First-principles data

Formula & System & Method & Remark & Result \\
\hline
a-Al₂O₃ (7.2 OH/nm²) & reaction [C4H10N]* + MoO2Cl2 → Cl* + [C4H10N]MoO2Cl* at a full inhibitor layer of butylamine (bound by BuNH2 + OH* → C4H10N* + H2O; 3.6 per nm²), less one molecule per cell,, lateral cell area: 1.11 nm² & optB88-vdW//r²SCAN+rVV10 & not checked against measurements; an unconfirmed saddle; one patch of a glass that a learned potential made; other bonds change too; the slab has a lower form & transition-state energy relative to the separated reactants -0.08 eV; activation barrier relative to the adsorbed state 1.16 eV \\
amorphous SiO2 with 4.1 OH per nm² & reaction O-[C3H9Si]* + Ru(EtCp)(dmpd) → O-Ru(EtCp)* + [C3H9Si]dmpd (Ru(EtCp)(dmpd) = (2,4-dimethylpentadienyl)(ethylcyclopentadienyl)ruthenium) at a full inhibitor layer of (dimethylamino)trimethylsilane (bound by SiMe3(NMe2) + H* → SiC3H9* + C2H7N; 2.8 per nm²), less one molecule per cell,, 1.45 nm² cell & ωB97M-V//r²SCAN+rVV10 & not checked against measurements; a higher saddle may lie on the way; from a constrained structure, not a true saddle; one patch of a glass that a learned potential made; the slab has a lower form & transition-state energy relative to the separated reactants 1.94 eV; activation barrier relative to the adsorbed state 2.85 eV \\
amorphous Si₃N₄ surface with 4.3 NH₂ nm⁻² and 4.3 NH nm⁻² & reaction N-H* + HfCp(NMe2)3 → N-Hf(C5H5)(NMe2)2* + HNMe2 (HfCp(NMe2)3 = (cyclopentadienyl)tris(dimethylamido)hafnium) at a full inhibitor layer of butyltrihydroxysilane (bound by Si(nBu)(OH)3 + NH2* → SiC4H11O3* + NH3; 3.4 per nm²), less one molecule per cell,, lateral cell area: 1.16 nm² & r²SCAN+rVV10 & not checked against measurements; an unconfirmed saddle; its edge-sharing tetrahedra may be unusually reactive; one patch of a glass that a learned potential made; the reference layer relaxed to a lower form; the slab has a lower form & transition-state energy relative to the separated reactants 1.10 eV; activation barrier relative to the adsorbed state 2.22 eV; ΔE_TS, inhibited minus uninhibited surface, each at its best site 1.58 eV \\
bare Ru(0001) slab & reaction Hf(NMe2)4 → C8H23HfN4* + H* (by C-H scission; Hf(NMe2)4 = tetrakis(dimethylamido)hafnium) at a full inhibitor layer of benzaldehyde (bound by benzaldehyde → C7H5O* + ½ H2; 2.5 per nm²), lateral cell area: 1.57 nm² & rev-vdW-DF2//r²SCAN+rVV10 & not checked against measurements; the inhibitors move aside, over an unknown barrier & transition-state energy relative to the separated reactants -0.29 eV; activation barrier relative to the adsorbed state 0.49 eV; ΔE_TS, inhibited minus uninhibited surface, each at its best site 2.55 eV; ΔE, separated reactants → adsorbed products -1.00 eV \\
amorphous HfO2 with 6.7 OH per nm² & reaction HfCl4 → HfCl3* + Cl* at a full inhibitor layer of butylamine (bound by BuNH2 + OH* → C4H10N* + H2O; 4.2 per nm²), less one molecule per cell,, 1.19 nm² cell & optB88-vdW//r²SCAN+rVV10 & not checked against measurements; an unconfirmed saddle; one patch of a glass that a learned potential made & transition-state energy relative to the separated reactants -1.74 eV; activation barrier relative to the adsorbed state 0.22 eV; ΔE_TS, inhibited minus uninhibited surface, each at its best site 0.27 eV \\
bare W(110) slab & reaction Ta(NMe2)5 → Ta(NMe2)4* + NMe2* (Ta(NMe2)5 = pentakis(dimethylamido)tantalum) at a full inhibitor layer of acetylacetone (enol) (bound by Hacac → C5H7O2* + ½ H2; 2.7 per nm²), lateral cell area: 1.48 nm² & optB88-vdW//r²SCAN+rVV10 & not checked against measurements; from a constrained structure, not a true saddle & transition-state energy relative to the separated reactants 4.22 eV; activation barrier relative to the adsorbed state 5.21 eV; ΔE_TS, inhibited minus uninhibited surface, each at its best site 6.17 eV \\
bare Mo(110) slab & reaction Mo(PhEt)2 → C16H19Mo* + H* (by C-H scission; Mo(PhEt)2 = bis(ethylbenzene)molybdenum) at a full inhibitor layer of ethanol (bound by EtOH → C2H5O* + ½ H2; 5.9 per nm²), lateral cell area: 1.54 nm² & rev-vdW-DF2//r²SCAN+rVV10 & not checked against measurements; an unconfirmed saddle & transition-state energy relative to the separated reactants 0.92 eV; activation barrier relative to the adsorbed state 1.35 eV; ΔE_TS, inhibited minus uninhibited surface, each at its best site 4.01 eV \\